First-principles data

- ZnZrO2Se (P4/mmm), on the lattice of CdZrO2Se: GGA-PBE electronic density of states near the Fermi level (within about 0.2 eV) 0.285 states/eV per atom
- Ni2MnGa (Fm-3m): GGA-PBE electronic density of states near the Fermi level (within about 0.2 eV) 0.659 states/eV per atom, mean carrier speed at the Fermi energy 4.346 10⁵ m/s, spin polarization near the Fermi level -34.23 %, maximum atom-resolved spin moment 3.597 μ_B [measured: ordered moment 2.74 μB (L2_1, for Mn, extrapolated to 0 K, polarised neutron scattering)]
- indium copper oxide (InCu₃O₂) (R3̄m), biaxially strained by +3.6% in the (0001) plane: PW91 electronic density of states near the Fermi level (within about 0.2 eV) 0.029 states/eV per atom, strain energy per atom 6.520 meV atom⁻¹, avg. in-plane stress (+ = tension) 1.698 GPa
- intermetallic NaMgNdHg (F4̄3m), under uniaxial strain of +1% in the [001] direction: GGA-PBE (remark: not the ground state) electronic density of states near the Fermi level (within about 0.2 eV) 4.746 states/eV per atom, mean carrier speed at the Fermi energy 0.647 10⁵ m/s, spin polarization near the Fermi level 79.20 %, maximum atom-resolved spin moment 3.482 μ_B